DFT results

We ran r2SCAN meta-GGA on monoclinic Nb12N13 (#12) and found that its mass per unit volume is 7.88 g/cc, its energy above the convex hull of competing phases is -9 meV/atom, its E_coh per atom is 6.90 eV/atom and its electronic density of states at the Fermi level N(EF) is 0.19 per eV per atom.
We ran r2SCAN meta-GGA on rhombohedral YCu5S4 (#160) and found that its mass per unit volume is 5.41 g/cc and its E_coh per atom is 4.27 eV/atom.
When pyrite-type CdS2 (#205) is calculated with r2SCAN meta-GGA, the mass per unit volume is 4.59 g/cc, the energy above the convex hull of competing phases is 51 meV/atom and the E_coh per atom is 2.82 eV/atom.
We ran r²SCAN+rVV10 on rhombohedral BiNb2S4 (#166) and found that its mass per unit volume is 6.04 g/cc, its energy above the convex hull of competing phases is 21 meV/atom, its E_coh per atom is 5.14 eV/atom and its electronic density of states at the Fermi level N(EF) is 0.51 per eV per atom.